Computed values

- Li2O (Pnma), -1.5% uniaxial strain along [001]: r²SCAN-L calculated lowest direct bandgap 6.418 eV
- CaMgOS (P6$_{3}$mc, No. 186): HSE calculated energy gap 4.70 eV
- CdI$_{3}$ (C2, No. 5): HSE (remark: doubtful) electron band mass 2.35 m₀
- NbAlF$_{5}$ (Immm, No. 71): MACE-MPA-0 (machine-learned potential) V/N 13.6 Å³/atom
- carbon ditelluride (P4$_{2}$/mnm, No. 136): HSE06+D3 theoretical density 3.614 g/cm³, avg. NN distance r$_{NN}$ 1.893 Å, unit-cell parameter a 6.221 Å, c 6.345 Å, mean first-shell distance ⟨R⟩ for the Te site 1.893 Å
- Ni$_{5}$Ge$_{2}$Si$_{3}$ (P2/m, No. 10): GGA-PBEsol theoretical density 7.234 g/cm³, avg. NN distance r$_{NN}$ 2.397 Å, unit-cell parameter a 6.166 Å, b 2.643 Å, c 7.370 Å, lattice angle β of the conventional cell 91.57 deg
- NOFCl$_{2}$ (P2$_{1}$/c, No. 14): SevenNet-l3i5 (machine-learned potential) (remark: doubtful: it includes the strain energy of another functional's geometry) formation enthalpy 0.00 eV atom⁻¹
- Co4Rh (I4/m): LAK (remark: doubtful: it includes the strain energy of another functional's geometry) formation enthalpy -0.05 eV atom⁻¹
- CdSn3Se4 (R-3m): GGA-PBEsol formation enthalpy -0.45 eV atom⁻¹
- CaZnGe (P6$_{3}$/mmc, No. 194): PET-OMAD-S (machine-learned potential) isotropic shear modulus μ (Hill approximation) 41.42 GPa, VRH-averaged elastic modulus E 98.52 GPa, elastic stiffness constant C$_{11}$ 152.1 GPa, elastic stiffness constant C$_{12}$ 31.09 GPa, elastic stiffness constant C$_{13}$ 29.07 GPa, elastic stiffness constant C$_{33}$ 52.73 GPa
- ScIr$_{2}$Hf (Fm$\bar{3}$m, No. 225): LDA DOS within ~0.2 eV of E$_{F}$ 0.754 states/eV per atom, mean Fermi speed 5.036 10⁵ m/s
- Mg$_{2}$Zn$_{3}$SSe$_{4}$ (R3m, No. 160): HSE calculated energy gap 2.68 eV